Computed values

* P6₃mc phase of GaN with 1.39% of its nitrogen atoms replaced by sulfur (6.1×10²⁰ cm⁻³), non-SOC calculation, ordered array of neutral impurities, host at its undoped r2SCAN lattice constants: TASK on r2SCAN geometries (remark: the same calculation in HSE06 missed its lab check) rigid-band blue shift of the absorption edge of the undoped host at the same electron density 1.070 eV, electron optical mass (pristine host, rigid-band model, same carrier concentration) 0.363 m₀, unscreened plasma energy E$_{p}$ for an equal density of conduction electrons in the frozen band structure of the undoped crystal 1.52 eV
* bulk InP (F-43m) in which 3.7% of the phosphorus sites are occupied by selenium (impurity density 7.3×10²⁰ cm⁻³), ordered neutral dopants, r2SCAN+rVV10 lattice parameters of the pristine host, spin-orbit coupling neglected: TASK on r2SCAN geometries (remark: the same calculation in HSE06 missed its lab check; the sampled k-points may miss some valleys) optical band gap widening (undoped host, same electron concentration, jellium background) 0.815 eV, Drude effective mass of the pure host with as many conduction electrons on a homogeneous positive background 0.287 m₀, unscreened ω$_{p}$ of the jellium-compensated pristine host at equal electron concentration 1.87 eV
* P6₃mc phase of GaN with 1.39% of its gallium atoms replaced by silicon (6.1×10²⁰ cm⁻³), non-SOC calculation, ordered array of neutral impurities, host at its undoped r2SCAN lattice constants: TASK on r2SCAN geometries (remark: the same calculation in HSE06 missed its lab check) rigid-band blue shift of the absorption edge of the undoped host at the same electron density 1.070 eV, electron optical mass (pristine host, rigid-band model, same carrier concentration) 0.363 m₀, unscreened plasma energy E$_{p}$ for an equal density of conduction electrons in the frozen band structure of the undoped crystal 1.52 eV
* In-doped Ge (Fd-3m, 2.0×10²⁰ cm⁻³, 0.463 at.% substitutional In), periodic charge-neutral doping, pristine r2SCAN lattice constants, SOC not included, using the L-valley conduction band edge: r2SCAN (remark: the same calculation in HSE06 missed its lab check) rigid-band blue shift of the absorption edge of the undoped host at the same hole density 0.346 eV, rigid-band optical mass of the undoped host at the same hole density 0.260 m₀, ħω_p (unscreened, undoped host in the RBA, equal hole density) 1.04 eV
* hexagonal ZnO (P63mc) with B substituting for 6.25% of the Zn atoms (2.6×10²¹ cm⁻³), non-SOC calculation, ordered array of neutral impurities, host at its undoped r2SCAN lattice constants: r2SCAN (remark: the same calculation in HSE06 missed its lab check) rigid-band blue shift of the absorption edge of the undoped host at the same electron density 1.998 eV, electron optical mass (pristine host, rigid-band model, same carrier concentration) 0.584 m₀, unscreened plasma energy E$_{p}$ for an equal density of conduction electrons in the frozen band structure of the undoped crystal 2.50 eV